First-principles data

formula & case & theory & remark & calculated thin-slab band gap including surface states at the transition state [eV] \\
\hline
fluorinated bixbyite In$_{2}$O$_{3}$(111), with 10.1 F per nm² & etch step *InF4 + *O + HF(g) + H2O(g) → *InF4-F + *O-H + H2O(g) (HF splitting its H-F bond over InF4 and O, with H2O as the proton's relay), 1.78 nm² supercell & HSE06-D3(BJ)//r²SCAN+rVV10 & one edge is a state of the slab's back; other bonds change too; the surface has many forms, and lower ones may exist & 2.46 \\